When conduction electrons in CdZnSe₂ in P4̄m2 is calculated with HSE06 with spin–orbit coupling, the S at carrier concentration 1e+18 cm⁻³ and T = 600 K is -320 μV K⁻¹, the S at carrier concentration 1e+19 cm⁻³ and T = 600 K is -143 μV K⁻¹ and the S at carrier concentration 1e+20 cm⁻³ and T = 600 K is -43 μV K⁻¹.
We ran HSE06 with spin–orbit coupling on p-type carriers in 3R-GaSe and found that its S at carrier concentration 1e+18 cm⁻³ and T = 600 K is 521 μV K⁻¹, its S at carrier concentration 1e+19 cm⁻³ and T = 600 K is 325 μV K⁻¹, its S at carrier concentration 1e+20 cm⁻³ and T = 600 K is 146 μV K⁻¹ and its S at carrier concentration 1e+21 cm⁻³ and T = 600 K is 39 μV K⁻¹.
We ran r²SCAN with spin–orbit coupling on conduction electrons in IrSb₂ in P2₁/c (remark: The undoped crystal's own electrons and holes change the coefficient by 10 μV/K or more up to 10¹⁸ per cm³ at 600 K and up to 10²⁰ at 900 K, and the second set's often at heavier doping and lower temperature too. Those values, of which some even have their sign reversed, hang on the gap, and on giving electrons and holes the same relaxation time. HSE06 gives these bands a gap of 0.81 eV) and found that its S at carrier concentration 1e+18 cm⁻³ and T = 600 K is -265 μV K⁻¹, its S at carrier concentration 1e+19 cm⁻³ and T = 600 K is -503 μV K⁻¹, its S at carrier concentration 1e+20 cm⁻³ and T = 600 K is -317 μV K⁻¹ and its S at carrier concentration 1e+21 cm⁻³ and T = 600 K is -132 μV K⁻¹.
When p-type carriers in Cd₂GeSiP₄ in I4̄ is calculated with r²SCAN with spin–orbit coupling, the S at carrier concentration 1e+18 cm⁻³ and T = 600 K is 619 μV K⁻¹, the S at carrier concentration 1e+19 cm⁻³ and T = 600 K is 425 μV K⁻¹, the S at carrier concentration 1e+20 cm⁻³ and T = 600 K is 252 μV K⁻¹ and the S at carrier concentration 1e+21 cm⁻³ and T = 600 K is 119 μV K⁻¹.